Simulation summary

Compound, Space group, Case, Theory, Surface energy γ [J m⁻²]
ordered Ge₀.₅Si₀.₅O₂(110) slab, C222₁, 15.2 Å slab, GGA-PBE, 0.92
Si5CGe4, Imm2, "(100) surface, 7.5 Å film", GGA-PBEsol, 1.12
double perovskite Ba₂LiOsO₆(110) slab, -, 8.6 Å slab, PET-OMAD-S (machine-learned potential), 0.67
hexagonal tungsten trioxide(11-20) slab, P6/mmm, 5.0 Å slab, GGA-PBE, 1.82
TiMoN2, P-6m2, "(11-20) surface, 5.7 Å film", SevenNet-l3i5 (machine-learned potential), 2.01
Ga₂Al₃As₄Sb(11-20) slab, R3m, 4.1 Å slab, PET-OMat-S (machine-learned potential), 0.47
Ga₂GeSiO₇(010) slab, Cm, 8.1 Å slab, GGA-PBE, 1.32
Li₂PbGeS₄(100) slab, I-42m, 6.5 Å slab, PET-OMat-S (machine-learned potential), 0.32